First-principles data

I4/mcm CsN3(112) on C2/c Li3TaO4(001) by r2SCAN+rVV10 → work of separation 0.67 J/m², shortest distance across 2.18 Å, interface dipole -1.62 eV
Al$_{0.75}$Ga$_{0.25}$As$_{0.25}$Sb$_{0.75}$/AlAs$_{0.625}$P$_{0.0625}$Sb$_{0.3125}$ heterojunction on a (001) InP substrate by HSE06+SOC → electron barrier from the first layer into the second -0.232 eV, hole barrier from the first layer into the second 0.513 eV, calculated first layer's gap 1.237 eV, calculated second layer's gap 1.518 eV
Sn in place of Si at the interface of C49-TiSi2(010) on Si(001), 1.69×10¹⁴ per cm² by r²SCAN (remark: an idealized interface; this method failed its lab check) → electron barrier 0.50 eV, hole barrier 0.28 eV
substitutional P on the Ge site at the GeO$_2$/Ge(001) interface, at a coverage of 1.55 × 10¹⁴ atoms cm⁻² by HSE06 (remark: a nearly equal site gives another shift; energies inside the insulator are largely the cost of charging the slab; an idealized interface; this method failed its lab check) → energy relative to the main interface site (in place of Ge, in the interior of Ge) 1.65 eV, energy relative to the main interface site (in place of Ge, in the interface) 0.00 eV